First-principles data

r²SCAN+rVV10 gives the reaction Al-N + HCl → Al-Cl + H-N of one molecule with one Al-N bond in amorphous Al3O3N (at one 1.89 Å bond picked as typical, with the attacked Al bonded to 2 O and 2 N, and the leaving N to 4 Al at angles of 95°, 105° and 127° to the bond, in the product) (remark: a learned potential made the glass; other bonds change too; the molecule falls apart with no barrier) a Bader charge of the attacked Al of 2.44 e, a Bader charge of the leaving N of -1.95 e, a Bader charge of the molecule's Cl of -0.89 e and a Bader charge of the transferred H of 0.33 e.
r²SCAN+rVV10 gives the reaction Al-O + H2 → Al-H + H-O of one molecule with one Al-O bond in a-HfAl2O5 (at one 1.66 Å bond picked for a low transition state, with the attacked Al bonded to 4 O, and the leaving O to 2 Al at an angle of 139° to the bond, before the molecule comes) (remark: a learned potential made the glass) a Bader charge of the attacked Al of 2.48 e and a Bader charge of the leaving O of -1.62 e.